compound & symmetry & case & method & remark & net magnetic moment μ [μB/atom] & experimental value \\
\hline
BaCuMnSe3 (110) surface & #63 & 11.4 Å thin film & DFT (r2SCAN) & - & 0.7 & - \\
Ti3VTe8 & R-3m & - & rVV10 & - & 0.1 & - \\
CoPt3Ni2 & Cmmm & (010) surface, 5.7 Å film & DFT (r2SCAN) & - & 0.9 & - \\
V6Fe7 (10-11) surface & #166 & 11.8 Å thin film & r²SCAN+rVV10 & doubtful & 1.0 & - \\
Fe2PdNi (100) surface & #139 & 7.2 Å thin film & HSEsol & doubtful: the cells may be in different spin or electronic states, so their differences needn't come from the stated change & 1.9 & - \\
Co3PtNi2 & - & (001) film, about 10 Å thick, with Ru for the outermost Co & hybrid DFT (HSE06) & doubtful: the run may have ended in a false, metastable or unconverged electronic or spin state & 1.4 & - \\
MnFeCoNi & #156 & - & DFT (r2SCAN) & - & 2.2 & MnFeCoNi (fcc, Fm-3m): saturation moment per atom 0.19 μB (as-cast, not at 0 K) \\
Fe4Pt5Ni & P4/mmm & (101) surface, 10.6 Å film & DFT (r2SCAN) & - & 1.6 & - \\
TiCrAlC (11-20) surface & #187 & 7.3 Å thin film & DFT (LDA) & - & 0.0 & - \\
La2Cr4SiGe3C2 & #107 & - & DFT (r2SCAN) & - & 0.5 & - \\
CsMoO3 & P21/m & - & hybrid DFT (HSE06) & - & 0.2 & - \\
CsMnVCl6 & P312 & (11-20) surface, 6.3 Å film & WC & - & 0.8 & - \\